Simulation summary

## aqueous [AsO3(C2H4NO2)]²⁻, distorted tetrahedral, singlet, ligand bound by 1 amine N; ligand, in any protonation state: glycinate
ωB97M-V/SMD//B3LYP-D4 with no outer waters results
WBI of the As–N bond to the ligand's amino group: 0.46
Wiberg bond index between arsenic and the oxo oxygen: 1.06